{"compound": "Ti3Ir2Ge3", "space_group": "P-62m, no. 189", "system": "Si incorporated on the Ge sublattice (Si_Ge), site fraction 1/9", "method": "BLYP", "average DOS within approximately ±0.4 eV of the Fermi level [states/eV per atom]": 0.635}